Calculated properties

[DFT-HSE06] HfS2 (hafnium disulfide), isolated sheet, uniaxial strain εxx = +4%, x ∥ shortest lattice vector: calculated minimum direct band gap = 2.249 eV
[r2SCAN0] trigonal SiSSe [P3m1, #156], shear strain of +2.25% between the [1-100] and [0001] directions: calculated bandgap = 2.22 eV
[optB88-vdW] MgZn3S2Se2 [P3m1], +3% uniaxial strain along [1-100], other dimensions held: electron band mass = 0.15 m_0
[RPBE] monoclinic Pb3GeSi2N8 [Pm, #6] (remark: doubtful: it includes the strain energy of another functional's geometry): enthalpy of formation = 0.44 eV atom⁻¹
[PBE+U] MnCoPt2O6 [Cmmm]: unit-cell edge length a = 7.142 Å, b-axis length = 10.13 Å, cell length c = 3.203 Å
[DFT-PBEsol] hexagonal CuMgO2 [P-6m2, #187]: D_calc = 4.612 g cm⁻³, mean nearest-neighbor separation = 2.007 Å, unit-cell edge length a = 3.475 Å, cell length c = 4.126 Å, average distance from the Cu site to its 4 nearest neighbors = 2.021 Å
[MEAM (force field)] tetragonal Al4Co15 [P4/mmm, #123]: min. optical phonon freq. at Γ (imag. as negative) = 70.63 cm^-1
[DFT-PBE] HfSe2 (hafnium diselenide), isolated sheet, uniaxial strain εyy = +0.8%, y in-plane and ⊥ shortest lattice vector: calculated minimum direct band gap = 1.356 eV